DFT results

With transition-state theory on rev-vdW-DF2//r2SCAN+rVV10, we obtain for the reaction C2H5O* + H* → EtOH at a full inhibitor layer of ethanol (bound by EtOH + OH* → C2H5O* + H2O; 5.4 per nm²) on OH-terminated amorphous Al₂O₃ (7.2 OH nm⁻²) (1.11 nm² periodic slab model) (remark: r2SCAN+rVV10 missed its lab check on layers' densities and losses; one patch of a glass that a learned potential made; the slab has a lower form) a Arrhenius activation energy of the forward reaction (250 °C) of 0.16 eV, a log10 of the rate constant of the forward reaction in s⁻¹ (250 °C) of 11.3, a log10 of the reverse rate constant in s⁻¹ (250 °C) of 11.6, a Arrhenius activation energy of desorption of the gaseous product (250 °C) of 0.60 eV and a log10 of the rate constant of desorption of the gaseous product in s⁻¹ (250 °C) of 11.1.

Calculations on the reaction C6H5S* + H* → PhSH at a full inhibitor layer of benzenethiol (bound by PhSH + OH* → C6H5S* + H2O; 4.2 per nm²) on OH-terminated amorphous HfO₂ (6.7 OH nm⁻²) (1.19 nm² periodic slab model) with transition-state theory on optB88-vdW//r2SCAN+rVV10 (remark: r2SCAN+rVV10 missed its lab check on layers' densities and losses; one patch of a glass that a learned potential made) yield a Arrhenius activation energy of the forward reaction (250 °C) of 0.37 eV, a log10 of the rate constant of the forward reaction in s⁻¹ (250 °C) of 9.4, a log10 of the reverse rate constant in s⁻¹ (250 °C) of 9.9, a Arrhenius activation energy of desorption of the gaseous product (250 °C) of 1.24 eV and a log10 of the rate constant of desorption of the gaseous product in s⁻¹ (250 °C) of 6.1.